Relaxed structures from a DFT study of cleavage through a sheet of interstitial O in the (10-10) plane of GaN (P63mc); wurtzite structure, 1.51 O per nm² or 1 per 4 primitive cells of the plane, neutral cell, cut between atomic planes 1.84 Å apart, with Ga and N outermost on both sides

They can include metastable forms, forms that only their symmetry keeps from distorting, and reference structures, such as a clean host or a free molecule. Many lattices were held, and may come from another functional. Learned potentials proposed many of the starting structures, and made any amorphous part.

A slab (32 Ga, 32 N and 1 O atoms), relaxed in r2SCAN with the first 16 atoms held:
65
Lattice="6.3748 -5.1918 0 6.3748 5.1918 0 0 0 21.7" pbc="T T F"
N 6.375 -4.552 9.93
Ga 3.187 -2.597 9.93
Ga 6.375 -2.597 9.93
N 3.187 0.64 9.93
N 6.375 0.64 9.93
N 9.562 0.64 9.93
Ga 3.187 2.595 9.93
Ga 6.375 2.595 9.93
N 3.187 -1.956 11.771
N 6.375 -1.956 11.771
N 9.562 -1.956 11.771
Ga 0 -0.001 11.771
Ga 3.187 -0.001 11.771
Ga 6.375 -0.001 11.771
Ga 9.562 -0.001 11.771
N 6.375 3.235 11.771
N 3.188 -1.96 6.28
N 6.375 -1.96 6.278
N 9.562 -1.96 6.28
N 6.375 3.231 6.282
Ga 3.188 -0.164 6.519
Ga 6.375 -0.163 6.519
Ga 9.562 -0.164 6.519
Ga 6.375 5.028 6.519
Ga 4.782 -2.582 7.076
Ga 7.968 -2.582 7.076
Ga 4.781 2.61 7.077
Ga 7.969 2.61 7.077
N 1.594 0.658 7.151
N 4.781 0.658 7.152
N 7.969 0.658 7.152
N 11.156 0.658 7.151
N 4.782 -1.971 9.019
N 7.967 -1.971 9.019
N 4.78 3.221 9.02
N 7.969 3.221 9.02
Ga 1.594 -0.025 9.053
Ga 4.781 -0.026 9.054
Ga 7.968 -0.026 9.054
Ga 11.156 -0.025 9.053
Ga 4.787 -2.586 12.662
Ga 7.963 -2.586 12.662
N 4.783 0.599 12.699
N 7.967 0.599 12.699
N 1.588 0.658 12.668
N 11.162 0.658 12.668
Ga 4.79 2.543 12.657
Ga 7.959 2.543 12.657
Ga 1.72 -0.034 14.515
Ga 11.029 -0.034 14.515
N 4.725 3.252 14.477
N 8.025 3.252 14.477
N 4.845 -1.955 14.619
N 7.905 -1.955 14.619
Ga 4.855 0.082 14.694
Ga 7.895 0.082 14.694
Ga 3.181 2.447 15.183
Ga 9.569 2.447 15.183
Ga 6.375 -2.852 15.312
N 6.375 -4.815 15.374
N 3.2 0.646 15.431
N 9.55 0.646 15.431
Ga 6.375 2.76 15.421
N 6.375 0.861 15.474
O 6.375 4.545 16.431

A slab (32 Ga, 32 N and 1 O atoms), relaxed in r2SCAN with the first 16 atoms held:
65
Lattice="6.3748 -5.1918 0 6.3748 5.1918 0 0 0 21.7" pbc="T T F"
N 6.375 -4.552 9.93
Ga 6.375 -2.597 9.93
N 3.187 0.64 9.93
N 6.375 0.64 9.93
N 9.562 0.64 9.93
Ga 3.187 2.595 9.93
Ga 6.375 2.595 9.93
Ga 9.562 2.595 9.93
N 3.187 -1.956 11.771
N 6.375 -1.956 11.771
N 9.562 -1.956 11.771
Ga 3.187 -0.001 11.771
Ga 6.375 -0.001 11.771
Ga 9.562 -0.001 11.771
N 6.375 3.235 11.771
Ga 6.375 5.191 11.771
N 3.187 -1.967 6.285
N 6.375 -1.966 6.285
N 9.562 -1.966 6.285
N 6.375 3.225 6.285
Ga 3.187 -0.171 6.523
Ga 6.375 -0.17 6.523
Ga 9.562 -0.17 6.524
Ga 6.375 5.021 6.523
Ga 4.781 -2.588 7.08
Ga 7.968 -2.588 7.08
Ga 4.781 2.604 7.08
Ga 7.968 2.604 7.08
N 1.594 0.653 7.154
N 4.781 0.653 7.154
N 7.968 0.653 7.155
N 11.156 0.653 7.155
N 4.781 -1.971 9.023
N 7.968 -1.972 9.023
N 4.781 3.22 9.023
N 7.969 3.22 9.023
Ga 1.593 -0.027 9.055
Ga 4.781 -0.027 9.055
Ga 7.968 -0.027 9.057
Ga 11.156 -0.027 9.057
Ga 4.785 -2.62 12.643
Ga 7.965 2.572 12.643
Ga 7.976 -2.613 12.662
N 1.595 0.627 12.681
N 4.78 0.627 12.681
N 7.967 0.63 12.673
N 11.157 0.63 12.673
Ga 4.774 2.579 12.662
N 4.788 -1.942 14.549
N 7.956 -1.923 14.538
N 7.962 3.25 14.549
N 4.794 3.268 14.538
Ga 1.536 0.007 14.588
Ga 4.838 0.007 14.588
Ga 7.962 0.025 14.607
Ga 11.162 0.025 14.607
Ga 6.385 -2.753 15.197
Ga 6.365 2.439 15.197
Ga 9.562 2.434 15.176
Ga 9.562 -2.574 15.315
N 3.187 0.661 15.259
N 6.366 -4.55 15.431
N 6.383 0.642 15.431
N 9.562 0.634 15.402
O 3.187 1.333 16.628

A periodic cell of the crystal with a sheet of the guest (32 Ga, 32 N and 1 O atoms), relaxed in r2SCAN with its height free:
65
Lattice="6.3748 -5.1918 0 6.3748 5.1918 0 0 0 11.1903" pbc="T T T"
N 3.169 -1.979 0.934
N 6.371 -1.979 0.917
N 9.562 -1.978 0.939
Ga 3.139 -0.021 0.926
Ga 6.366 0.018 0.922
Ga 9.578 -0.02 0.932
N 6.367 3.103 1.118
Ga 6.366 5.037 1.393
Ga 4.776 -2.59 1.875
Ga 7.962 -2.594 1.887
N 4.75 0.578 1.873
N 7.98 0.581 1.88
Ga 4.735 2.523 1.922
Ga 7.997 2.526 1.927
N 1.628 0.642 1.978
N 11.109 0.642 1.955
N 4.782 -1.968 3.734
N 7.962 -1.966 3.743
Ga 4.787 -0.014 3.73
Ga 7.951 -0.014 3.736
Ga 1.631 -0.004 3.811
Ga 11.109 -0.004 3.802
N 4.762 3.229 3.757
N 7.978 3.229 3.762
N 6.367 -4.557 4.668
Ga 3.191 -2.591 4.686
Ga 6.371 -2.597 4.679
Ga 9.556 -2.592 4.692
N 3.226 0.649 4.676
N 6.368 0.641 4.672
N 9.519 0.648 4.672
Ga 6.369 2.6 4.682
Ga 6.369 -5.171 6.518
N 3.187 -1.932 6.519
N 6.371 -1.938 6.523
N 9.563 -1.935 6.528
Ga 3.225 0.022 6.502
Ga 6.369 0.018 6.534
Ga 9.521 0.019 6.5
N 6.37 3.253 6.528
N 1.632 0.679 7.356
N 11.109 0.681 7.361
Ga 4.771 -2.554 7.455
Ga 7.972 -2.556 7.457
N 4.787 0.664 7.475
N 7.956 0.658 7.467
Ga 4.784 2.617 7.472
Ga 7.966 2.609 7.45
Ga 1.683 0.015 9.173
Ga 11.051 0.031 9.18
N 4.771 -1.893 9.309
N 7.977 -1.891 9.309
Ga 4.79 0.069 9.343
Ga 7.949 0.069 9.338
N 4.765 3.275 9.313
N 7.993 3.253 9.282
N 6.354 -4.387 9.758
Ga 6.374 -2.505 10.229
Ga 3.191 -2.567 10.252
Ga 9.551 -2.563 10.257
N 3.159 0.665 10.264
N 6.371 0.724 10.287
N 9.572 0.663 10.271
Ga 6.384 2.777 10.333
O 6.521 4.976 10.789

A periodic cell of the crystal with a sheet of the guest (32 Ga, 32 N and 1 O atoms), relaxed in r2SCAN with its height free:
65
Lattice="6.3748 -5.1918 0 6.3748 5.1918 0 0 0 11.1581" pbc="T T T"
O 3.859 -2.062 0.208
Ga 6.378 -5.181 0.931
N 6.417 -1.955 0.937
N 9.585 -1.941 0.91
Ga 6.368 -0.011 0.918
Ga 9.573 0.03 0.897
N 6.379 3.239 0.903
Ga 3.168 0.114 1.018
N 3.139 -1.767 1.466
N 7.969 0.632 1.849
Ga 7.993 -2.551 1.865
N 11.153 0.649 1.869
N 1.55 0.701 1.901
N 4.814 0.676 1.885
Ga 4.794 2.623 1.856
Ga 7.885 2.568 1.928
Ga 4.875 -2.599 1.964
N 8.005 -1.945 3.714
Ga 1.594 -0.001 3.727
Ga 4.799 -0.004 3.728
Ga 7.98 0.004 3.716
Ga 11.163 0.001 3.724
N 4.79 3.239 3.711
N 4.848 -1.956 3.802
N 7.945 3.235 3.758
Ga 3.198 -2.594 4.631
N 9.57 0.639 4.646
Ga 3.204 2.588 4.645
N 6.385 -4.561 4.663
Ga 6.439 -2.606 4.66
N 3.197 0.629 4.652
N 6.389 0.639 4.656
Ga 6.363 2.591 4.661
N 3.191 -1.98 6.482
N 6.439 -1.969 6.478
N 9.574 -1.977 6.499
Ga 3.198 -0.02 6.503
Ga 6.38 -0.016 6.498
Ga 9.567 -0.018 6.49
N 6.358 3.217 6.497
Ga 6.39 5.17 6.502
Ga 4.835 -2.629 7.32
Ga 7.99 -2.627 7.44
N 1.606 0.608 7.448
N 4.784 0.613 7.442
N 7.973 0.616 7.429
N 11.167 0.605 7.415
Ga 4.78 2.566 7.434
Ga 7.95 2.574 7.375
N 4.852 -2.002 9.116
N 7.938 3.211 9.232
N 7.965 -2.014 9.293
Ga 4.765 -0.055 9.299
Ga 7.943 -0.071 9.265
Ga 11.177 -0.055 9.263
Ga 1.6 -0.014 9.31
N 4.789 3.189 9.284
Ga 9.579 2.446 9.825
N 6.365 -4.581 10.229
Ga 6.345 -2.618 10.23
N 6.37 0.598 10.219
N 9.55 0.554 10.156
Ga 3.191 2.578 10.228
Ga 6.379 2.556 10.217
N 3.185 0.602 10.271

A periodic cell of the crystal with a sheet of the guest (32 Ga, 32 N and 1 O atoms), relaxed in r2SCAN with its height free:
65
Lattice="6.3748 -5.1918 0 6.3748 5.1918 0 0 0 11.1477" pbc="T T T"
O 9.597 -1.349 0.282
N 6.438 -1.971 0.916
N 3.215 -1.924 0.904
Ga 6.444 -0.019 0.915
Ga 3.217 0.094 0.916
Ga 9.593 0.391 0.873
N 6.37 3.223 0.915
Ga 6.362 5.176 0.916
N 9.594 -2.522 1.149
Ga 4.82 -2.523 1.86
N 1.569 0.54 1.894
N 4.866 0.539 1.895
N 7.989 0.693 1.871
N 11.193 0.695 1.873
Ga 7.984 2.667 1.859
Ga 7.907 -2.705 1.956
Ga 4.907 2.486 1.958
N 4.801 -1.976 3.728
N 7.965 -1.96 3.748
Ga 1.615 -0.032 3.74
Ga 4.815 -0.032 3.741
Ga 7.993 -0.002 3.704
Ga 11.18 -0.002 3.706
N 8 3.214 3.727
N 4.837 3.23 3.751
N 6.394 -4.561 4.647
Ga 3.213 -2.617 4.65
N 3.214 0.634 4.642
N 9.587 0.621 4.641
Ga 3.211 2.595 4.633
Ga 6.384 -2.606 4.667
N 6.408 0.628 4.65
Ga 6.418 2.579 4.668
N 3.209 -1.961 6.495
N 6.381 -1.958 6.492
N 9.584 -1.961 6.481
Ga 0.016 -0.003 6.488
Ga 3.208 -0.001 6.493
Ga 6.401 -0.005 6.493
Ga 9.582 -0.004 6.491
N 6.415 3.236 6.489
Ga 4.801 -2.598 7.426
Ga 7.975 -2.595 7.391
N 1.61 0.642 7.411
N 4.809 0.643 7.409
N 7.989 0.638 7.419
N 11.179 0.637 7.417
Ga 4.818 2.598 7.384
Ga 7.991 2.595 7.426
N 7.972 -1.954 9.221
N 4.832 3.234 9.216
N 4.838 -1.93 9.261
Ga 1.594 0.006 9.256
Ga 4.837 0.01 9.255
Ga 8.011 0.02 9.274
Ga 11.169 0.013 9.271
N 7.966 3.26 9.263
Ga 3.215 2.551 10.021
N 9.591 0.788 10.121
N 6.39 -4.553 10.217
Ga 6.412 -2.594 10.206
Ga 3.216 -2.481 10.162
N 3.215 0.612 10.159
N 6.414 0.639 10.218
Ga 6.389 2.597 10.206
